Calculated properties

| crystal | case | theory | remark | result |
|---|---|---|---|---|
| hexagonal La₂O₃ | C_O defect, N↑ − N↓ equivalent to 1 μB at q = +5 and 0 μB at q = +4, higher-lying local minimum at q = +4 | r2SCAN | one charge is never the lowest (negative U); an unsure charge correction; such values missed their lab check | 0 K emission peak width (FWHM) for capture of a CBM electron by the +5 charge state 0.49 eV |
| aqueous cleavage of the Si-O bond of Si-OH at a corner of the cube Si8O12, whose other corners bear H (a cluster model of SiO2) by water | in pure water, 3 extra waters treated explicitly, associative pathway other than the most favorable one found | PBE0-D3(BJ)/SMD//B3LYP-D4 | this method missed its lab check | Gibbs energy of activation at 25 °C taken as the largest increase from the reactants or any preceding minimum 91.8 kJ mol⁻¹ |
| aqueous conversion of [Hg(SO4)(OH)(H2O)2]⁻ (distorted seesaw, singlet, ligand bound by 1 sulfuryl O) to [Hg(SO4)(OH)]⁻ (linear, singlet, ligand bound by 1 sulfuryl O) | balanced by liquid water; ligand, in any protonation state: sulfate | PBE0-D3(BJ)/SMD//B3LYP-D4 with no outer waters | not checked against measurements | standard-state Gibbs free energy change (25 °C) -10.9 kJ mol⁻¹ |
| formation of 2 NH₂* from N₂H₄* on Rh(211) with acac preadsorbed at an areal density of 1.7 nm⁻² | 1.78 nm² cell, acac: acetylacetonate | optB88-vdW//rev-vdW-DF2 | the same calculation in rev-vdW-DF2 missed its lab check on clean surfaces' barriers; the clean surface's cell may differ in width | ΔETS relative to the clean surface (gas-phase reference for both) 0.03 eV |